Computed values

Q: What does HSE06 give for Ti2LaNaO6 (space group Pmn2_1)?
A: The computed least direct gap is 3.74 eV and the computed band gap with spin-orbit coupling is 3.67 eV.

Task: estimate the r2SCAN+U result for MnFrF4 (space group P4/n).
Answer: magnetisation 0.45 T

Task: estimate the r2SCAN result for PtNiMo2 (space group Pmmn).
Answer: interband ε2 (3 eV) 30 and interband ε2 (5 eV) 11

Task: estimate the r2SCAN result for YAuZn2Al (space group Imm2).
Answer: mean Bader charge (Y) 1.78 e, mean Bader charge (Au) -2.01 e, mean Bader charge (Zn) -0.53 e and mean Bader charge (Al) 1.28 e

Q: What does r2SCAN give for MnZr8Hf2Sb5 (space group I422)?
A: The quadrupole coupling size (Zr) is 19.4 MHz, the highest NQR line (Zr) is 5.64 MHz, the field gradient Vzz (Mn) is 4.60 ×10²¹ V/m², the field gradient's asymmetry (Mn) is 0.00, the quadrupole coupling size (Mn) is 36.7 MHz and the highest NQR line (Mn) is 11.0 MHz.

Task: estimate the r2SCAN result for Mg3Ba2H10 (space group C2/m).
Answer: gap slope with pressure 31.6 meV/GPa, computed gap slope with log volume -1.29 eV, computed least direct gap slope with log volume -0.55 eV and hydrostatic bulk modulus 40.8 GPa

Q: What does r2SCAN give for TiSc3 (space group P6_3/mmc)?
A: The plasma frequency is 2.54 eV, the rms Fermi velocity is 2.16 ×10⁵ m/s, the resistivity times mean free path is 17.1 ×10⁻¹⁶ Ω m², the lowest plasma frequency is 1.97 eV, the highest plasma frequency is 3.40 eV and the resistivity times mean free path along best axis is 9.83 ×10⁻¹⁶ Ω m².

Q: What does r2SCAN give for PdPt2Ga2 (space group C2/m)?
A: The formation energy is -0.63 eV/atom.

Q: What does r2SCAN give for Ga2Sc2La (space group I4/mmm)?
A: The net magnetic moment is 0.00 μB/atom.

Task: estimate the r2SCAN result for Al2Ni4Y2Ca (space group C2/m).
Answer: permittivity at 633 nm (ε1) -3.4 and permittivity at 633 nm (ε2) 15

Task: estimate the r2SCAN result for the 119Sn Mössbauer spectrum of Mg5AlSn4 (space group P4/mmm).
Answer: mean isomer shift against CaSnO3 or SnO2 2.43 mm/s

Task: estimate the r2SCAN result for TaMn2Si (space group Fm-3m).
Answer: mean Bader charge (Mn) -0.24 e, mean Bader charge (Ta) 0.91 e and mean Bader charge (Si) -0.44 e

Q: What does r2SCAN give for NaRe2O2F6 (space group C2/m)?
A: The quadrupole coupling size (Re) is 2625 MHz and the highest NQR line (Re) is 785 MHz.

Q: What does r2SCAN give for Y3Mg3Rh2Ag (space group P-62m)?
A: The reflectance (450 nm) is 60 %, the reflectance (550 nm) is 60 %, the reflectance (633 nm) is 58 % and the reflectance (650 nm) is 58 %.

Q: What does HSE06 give for PuCe2Tl3S6 (space group C2/m)?
A: The computed least direct gap is 2.71 eV.

Q: What does r2SCAN give for IrAsO4 (space group I4_1md)?
A: The formation energy is -0.99 eV/atom.

Q: What does r2SCAN give for Au5Ca4Ba (space group P4/mmm)?
A: The mean Bader charge (Ba) is 1.17 e, the mean Bader charge (Ca) is 1.39 e and the mean Bader charge (Au) is -1.35 e.

Task: estimate the r2SCAN result for Rh6VTi5 (space group Immm).
Answer: states at the Fermi level per eV per atom of its element (Ti 3d) 0.72, states at the Fermi level per eV per atom of its element (V 3d) 0.75 and states at the Fermi level per eV per atom of its element (Rh 4d) 0.26

Q: What does r2SCAN give for NpYSrO6 (space group P-31c)?
A: The distance to the next valence band is 0.03 eV.

Q: What does GW (G0W0@r2SCAN) give for PdSr2O3 (space group Immm)?
A: The computed least direct gap is 2.56 eV, the quasiparticle weight at valence top is 0.74, the quasiparticle weight at conduction bottom is 0.76, the computed band gap with spin-orbit coupling is 2.16 eV and the computed least direct gap with spin-orbit coupling is 2.56 eV.

Q: What does r2SCAN+rVV10 give for Pb2K2Se2S (space group C2/m)?
A: The distance to the next valence band is 0.73 eV.

Q: What does r2SCAN give for Y3ScPt12 (space group P4/mmm)?
A: The formation energy is -1.07 eV/atom.

Task: estimate the r2SCAN result for Ru2Ca2O7 (space group Ima2).
Answer: elastic constant (C44) 78.1 GPa, elastic constant (C55) 102 GPa and elastic constant (C66) 95.1 GPa

Task: estimate the r2SCAN result for In3Y6O (space group Cmc2_1).
Answer: states at the Fermi level per eV per atom of its element (Y 4d) 0.67, states at the Fermi level per eV per atom of its element (In 5s) 0.022, states at the Fermi level per eV per atom of its element (In 5p) 0.19 and states at the Fermi level per eV per atom of its element (O 2p) 0.023